Ti-Co-Ir-Al compound Ti3CoIr2Al6 [Cmmm, No. 65] | vdW-DF | density of states within about 0.4 eV of the Fermi level 0.664 states/eV per atom
PtSSe [P3m1, No. 156], P = 2 GPa | rev-vdW-DF2 | density of states within about 0.4 eV of the Fermi level 0.250 states/eV per atom
ruthenium iridium nickel silicide RuIrNi2Si8 [P4/mmm, No. 123] | DFT-r2SCAN | density of states within about 0.4 eV of the Fermi level 0.268 states/eV per atom
W5Cu [Cmmm] | HISS | density of states within about 0.4 eV of the Fermi level 0.488 states/eV per atom
Nb-Mo-In compound NbMo2In9 [Fmmm, No. 69] | TASK | density of states within about 0.4 eV of the Fermi level 0.229 states/eV per atom | spin polarisation near the Fermi level 21.70 % | largest spin moment on one atom 1.369 μB
C5Hf3NV3 [P4/mmm, No. 123] | DFT-HSE06 | density of states within about 0.4 eV of the Fermi level 0.252 states/eV per atom | largest spin moment on one atom 1.151 μB
niobium tungsten ruthenium silicide NbWRu6Si4 [I4/mmm, No. 139], P = 6 GPa | DFT-HSE06 | density of states within about 0.4 eV of the Fermi level 0.339 states/eV per atom
Sc-Mn-Rh compound ScMnRh2 [P4/mmm, No. 123] | revTPSS | density of states within about 0.4 eV of the Fermi level 0.506 states/eV per atom | spin polarisation near the Fermi level 42.07 % | largest spin moment on one atom 3.686 μB
AsBa4Sb [Cmcm, No. 63] | GAM | density of states within about 0.4 eV of the Fermi level 0.631 states/eV per atom
Li-Pd-Au compound LiPd2Au9 [P-3m1, No. 164] | DFT (LDA) | density of states within about 0.4 eV of the Fermi level 0.325 states/eV per atom
Pd-Al compound Pd3Al [R-3m, No. 166] | TM | density of states within about 0.4 eV of the Fermi level 0.732 states/eV per atom
C2HfMo3N4Zr2 [Amm2, No. 38] | DFT (LDA) | density of states within about 0.4 eV of the Fermi level 0.512 states/eV per atom
Pd-Pt-Zn compound PdPtZn10 [C2/m, No. 12] | BEEF-vdW | density of states within about 0.4 eV of the Fermi level 0.260 states/eV per atom
calcium nickel carbide CaNiC [P4_2/mmc, No. 131] | DFT-r2SCAN | density of states within about 0.4 eV of the Fermi level 0.395 states/eV per atom
Hf-Al compound Hf2Al [Amm2, No. 38] | AM05 | density of states within about 0.4 eV of the Fermi level 0.692 states/eV per atom
Ce-Pt-In compound CePtIn3 [I4mm, No. 107] | DFT (LDA) | density of states within about 0.4 eV of the Fermi level 2.294 states/eV per atom | spin polarisation near the Fermi level 53.16 % | largest spin moment on one atom 0.710 μB
V-Cr-W compound V3Cr2W7 [Immm, No. 71], +2.4% (100) biaxial strain | DFT-PBEsol | density of states within about 0.4 eV of the Fermi level 0.541 states/eV per atom | energy relative to the unstrained cell 21.71 meV/atom | mean in-plane stress, positive in tension 9.598 GPa
yttrium silver fluoride Y2AgF8 [C2/m, No. 12], lattice parameters set to La2AgF8 values | DFT-PBEsol | density of states within about 0.4 eV of the Fermi level 0.221 states/eV per atom
Ti-Nb-W-Al compound TiNb5W2Al4 [I4mm, No. 107] | r²SCAN-L | density of states within about 0.4 eV of the Fermi level 0.725 states/eV per atom | energy of mixing from Ti3WAl2 and Nb3WAl2 in the P4/mmm structure -2.413 meV/atom
palladium aluminum gallium oxide Pd3AlGa2O6 [C2/m, No. 12] | DFT-r2SCAN | density of states within about 0.4 eV of the Fermi level 0.139 states/eV per atom | highest zone-centre vibration of the computed cell 739.4 cm⁻¹ | energy of mixing from PdGaO2 and PdAlO2 in the R-3m structure 4.248 meV/atom
Co4Ge5Si3 [P-43m, No. 215] | LAK | density of states within about 0.4 eV of the Fermi level 0.374 states/eV per atom
GaB2 [P6/mmm] | DFT-r2SCAN | density of states within about 0.4 eV of the Fermi level 0.152 states/eV per atom | highest zone-centre vibration of the computed cell 893.6 cm⁻¹
Ta-V-Sn compound TaV5Sn6 [Immm, No. 71] | DFT-PBEsol | density of states within about 0.4 eV of the Fermi level 0.745 states/eV per atom | shear modulus (Hill average) 72.50 GPa | Young's modulus (Hill average) 182.0 GPa | highest zone-centre vibration of the computed cell 305.0 cm⁻¹ | energy of mixing from VSn and TaSn in the P6/mmm structure 14.36 meV/atom | Poisson's ratio (Hill average) 0.255
C3Si2Ta [P6_3mc, No. 186] | DFT (LDA) | density of states within about 0.4 eV of the Fermi level 0.288 states/eV per atom
Mg4Mn4Si3Ge [I4mm], +0.5% uniaxial strain along [110] | DFT-r2SCAN (remark: not the ground state; doubtful: the cells may be in different spin or electronic states, so their differences needn't come from the stated change) | density of states within about 0.4 eV of the Fermi level 0.528 states/eV per atom | spin polarisation near the Fermi level -1.53 % | largest spin moment on one atom 3.155 μB | energy relative to the unstrained cell -0.447 meV/atom | uniaxial stress, positive in tension -1.702 GPa
lanthanum niobium oxide La5Nb2O12 [C2/m, No. 12] | BEEF-vdW (remark: doubtful: a missing or small moment may come from starting with too little spin, or none) | density of states within about 0.4 eV of the Fermi level 0.116 states/eV per atom
Ti-Ir-Rh compound TiIrRh2 [P4/mmm, No. 123] | DFT-PBEsol | density of states within about 0.4 eV of the Fermi level 0.829 states/eV per atom | highest zone-centre vibration of the computed cell 268.4 cm⁻¹
Mg-La-Y compound MgLaY [I4mm, No. 107], [110]–[001] shear strain: +1.12% | DFT-PBEsol | density of states within about 0.4 eV of the Fermi level 1.173 states/eV per atom | energy relative to the unstrained cell 0.451 meV/atom | shear stress 0.436 GPa
ZnZrRh [P4/nmm] | DFT-HSE06 | density of states within about 0.4 eV of the Fermi level 0.447 states/eV per atom
cobalt manganese nickel boride Co2MnNiB2 [Fmm2, No. 42] | DFT-r2SCAN | density of states within about 0.4 eV of the Fermi level 0.363 states/eV per atom | spin polarisation near the Fermi level -31.05 % | highest zone-centre vibration of the computed cell 574.3 cm⁻¹ | largest spin moment on one atom 3.186 μB | energy of mixing from CoNiB and CoMnB in the Fmmm structure -85.27 meV/atom
zirconium aluminum boride Zr4AlB7 [P-6m2, No. 187] | r²SCAN+D3(BJ)-ATM | density of states within about 0.4 eV of the Fermi level 0.110 states/eV per atom
Ta-Nb-Mo compound Ta4Nb2Mo [Cmmm, No. 65] | HSE12 | density of states within about 0.4 eV of the Fermi level 0.565 states/eV per atom | energy of mixing from Ta4Nb3 and Ta4Mo3 in the P6/mmm structure -13.95 meV/atom